{"compound": "PdMoTa2", "space_group": "P4/mmm", "system": "(110) surface, thickness t = 9.1 Å", "method": "HSE06", "remark": "doubtful: it includes the strain energy of another functional's geometry", "surface formation energy [J m-2]": 2.4}